Calculated properties

A Ga atom (neighbours O at 1.80, 1.85 and 1.86 Å; H at 1.68 Å; nearest metal Ga at 3.08 Å; 1.68 Å from the defect) at an O vacancy holding two H (charge 0; as two H on metals; the missing O was bonded to 3 Ga; nearest metals Ga at 1.9 Å, Ga at 2.0 Å, Ga at 2.1 Å, Ga at 3.7 Å and Ga at 3.9 Å) in amorphous In-Ga mixed oxide with a molar In-to-Ga ratio of 1:5 was studied in DFT-r2SCAN (remark: such values missed their lab check; a learned potential made the glass; the sign means little, as η is near 1), where its ⁷¹Ga quadrupolar coupling constant C_Q equals 15.8 MHz and its asymmetry parameter η of the electric field gradient tensor equals 0.93. Within LAK on r2SCAN geometries, a Ga atom (bonded to 4 O; 3.83 Å from the defect) at an O vacancy with one H 2.4 Å away (charge -1; as H on metal; the missing O was bonded to 3 Ga; the metals nearest to the vacant site are Ga at 1.5 Å, Ga at 1.7 Å, Ga at 2.1 Å, Ga at 3.1 Å and Zn at 3.4 Å) in amorphous Ga-Zn mixed oxide with a molar Ga-to-Zn ratio of 5:1 (remark: such values missed their lab check; a learned potential made the glass; metals trap two of the electrons) is found to have a ⁷¹Ga quadrupolar coupling constant C_Q of -16.7 MHz. A Ga atom (bonded to 5 O; 3.92 Å from the defect) at interstitial H (charge -1; as a hydroxyl; nearest metals Ga at 2.4 Å, Ga at 2.5 Å, Ga at 2.7 Å, Ga at 2.9 Å and Ga at 3.2 Å) in Ga2O3 (amorphous) was studied in HSE06 on r2SCAN geometries (remark: such values missed their lab check; a learned potential made the glass; metals trap two of the electrons; includes a lasting rearrangement of the glass), where its ⁷¹Ga quadrupolar coupling constant C_Q equals 10.1 MHz. A Ga atom (bonded to 5 O; 3.19 Å from the defect) at an O vacancy holding one H (charge -1; as H on metal; the missing O was bonded to 1 In, 1 Ga and 1 Zn; nearest metals Zn at 2.2 Å, Ga at 2.2 Å, In at 2.5 Å, Ga at 2.8 Å and Zn at 3.1 Å) in amorphous In-Ga-Zn-O (In:Ga:Zn = 1:4:1) was studied in LAK on r2SCAN geometries (remark: such values missed their lab check; a learned potential made the glass; it may ionize in a larger cell; metals trap two of the electrons, and in HSE06 such forms are almost never as stable as charge +1), where its ⁷¹Ga quadrupolar coupling constant C_Q equals 23.4 MHz. A Ga atom (bonded to 4 O at 1.82 to 1.90 Å) in amorphous Ga-Zn mixed oxide with a molar Ga-to-Zn ratio of 2:1 (pristine structure from quench run 8) was studied in LAK on r2SCAN geometries (remark: such values missed their lab check; a learned potential made the glass), where its ⁷¹Ga quadrupolar coupling constant C_Q equals 14.8 MHz. A Ga atom (bonded to 4 O at 1.78 to 1.89 Å) in amorphous Ga-Zn mixed oxide with a molar Ga-to-Zn ratio of 1:1 (pristine structure from quench run 8) was studied in LAK on r2SCAN geometries (remark: such values missed their lab check; a learned potential made the glass), where its ⁷¹Ga quadrupolar coupling constant C_Q equals -17.3 MHz.